Simulation summary

With HISS, we obtain for V_O near the m-ZrO2(001)/a-SiO2 interface (in monoclinic ZrO2, 1.8 Å from interface 2, at a 3-Zr coordinated site) (remark: one site in one model; one charge is only metastable; the same calculation in HSE06 missed its lab check) a -1/-2 transition energy with respect to the valence-band top of monoclinic ZrO2 of 6.10 eV.